Simulation summary

ZnInAlS4 [I-4], 300 K | r2SCAN | 50% thermal conductivity accumulation frequency at 100 nm grain size 55 cm⁻¹ | 90% thermal conductivity accumulation frequency at 100 nm grain size 90 cm⁻¹
Zr(C2O4)(OH)2 [C2/c] | HSE06 | high-frequency dielectric constant 2.99 | index of refraction (n) 1.73 | Δn 0.202 | reflectivity below the band gap 0.071 | clamped-ion polarisability 10.6 Å³ per formula unit
digallium trisulfide [Cm] | r2SCAN+rVV10 | maximum phonon wavenumber 438 cm⁻¹ | highest long-wavelength LO phonon frequency ωLO 438 cm⁻¹ | mean vibrational frequency 231 cm⁻¹ | Debye temperature from the mean phonon frequency 443 K | widest gap in the phonon density of states 64 cm⁻¹ | ZPVE 43.0 meV atom⁻¹; vs measured: Ga2S3 (γ, F-43m): zone-centre LO phonon = 10.8 THz (298 K, infrared reflectivity)
MgPd2PtO6 [Cmmm] | r2SCAN + SOC (remark: The undoped crystal's own electrons and holes change the coefficient by 10 μV/K or more up to 10²⁰ per cm³ at 300 K, up to 10²⁰ at 600 K and up to 10²¹ at 900 K, and the second set's often at heavier doping and lower temperature too. Those values hang on the gap, and on giving electrons and holes the same relaxation time. r2SCAN usually makes a gap too narrow. HSE06 gives these bands a gap of 0.32 eV) | thermopower S (undoped, T = 300 K) 104 μV/K | thermopower S (undoped, T = 600 K) 98 μV/K | thermopower S (undoped, T = 900 K) 82 μV/K